Within DFT-PBEsol, the hcp Ru(0001) / L12 Zr3Al(111) junction (listed from the bottom up, matched at 16:3 surface cells, strained by up to 0.4%, each crystal's close-packed rows turned from the last one's by 30°) (remark: the same calculation in r2SCAN missed its lab check; an idealized interface) is found to have a work of adhesion between the lower Ru and the upper Zr₃Al of 4.58 J/m2.
Within DFT-PBEsol, the L12 Al3Sc(111) / 7 atomic planes of N-terminated rock-salt TaN(111) / L12 Al3Sc(111) junction (listed from the bottom up, matched at 4:13:4 surface cells, strained by up to 2.1%, each crystal's close-packed rows turned from the last one's by 14° then 14°, the two leads aligned) (remark: the same calculation in r2SCAN missed its lab check; an idealized interface) is found to have a Wad at the lower Al₃Sc/TaN interface of 2.01 J/m2.
Within RPBE, the CsCl-type NiAl(110) / 7 atomic planes of N-terminated rock-salt TaN(111) / CsCl-type NiAl(110) junction (listed from the bottom up, matched at 8:11:8 surface cells, strained by up to 2.4%, each crystal's close-packed rows turned from the last one's by 8° then 8°) (remark: the same calculation in r2SCAN missed its lab check; an idealized interface; a layer is distorted or partly rebuilt; counted to the lower form of the bare face) is found to have a Wad at the lower NiAl/TaN interface of 0.74 J/m2.